Calculated properties

Compound	System	Theory	Remark	Result
ligand-transfer intermediate in the gas-phase reaction RuCl4 + AlI3 → RuCl3I + AlClI2	2S+1 = 1, both reactant-side and product-side bonds present	ωB97X-D3(BJ)	spin-contaminated	r(Ru–Cl) of the scissile bond 2.52 Å; ruthenium-chlorine bond order from Mayer analysis for the bond that the reaction breaks 0.48; r(Al–I) of the scissile bond 2.66 Å; aluminum-iodine bond order from Mayer analysis for the bond that the reaction breaks 0.55; distance between the Ru and I atoms that become bonded in the reaction 2.51 Å; Ru–I Mayer BO (bond made in the reaction) 1.02
the gas-phase insertion RuCl2(CO)3 + SiF2 → Ru(SiClF2)Cl(CO)3	-	ωB97X-D3(BJ)	-	d(Ru–Cl) of the broken bond in the product 3.56 Å; residual Ru···Cl Mayer bond order in the product after cleavage of that bond 0.05; Ru-Si distance in the product (new bond) 2.27 Å; BO_Mayer(Ru–Si) of the new bond in the product 1.08; Si-Cl distance in the product (new bond) 2.03 Å; BO_Mayer(Si–Cl) of the new bond in the product 1.22